a-SiO<sub>2</sub> with 4.1 surface OH sites per nm², band of the symmetric C-H stretch of CH3 bonded to C (one mode per cell) at the reacting site before the step O-H* + O-Ru(EtCp)* → (O)2Ru* + EtCpH (earlier: Ru(EtCp)(dmpd) binds at O-H and loses dmpd as Hdmpd; dmpd = 2,4-dimethylpentadienyl), 1.5 nm² supercell by PBEsol (remark: not checked against measurements; one small patch, and a learned potential made the glass) → out-of-plane IR intensity per cell 6.7 km/mol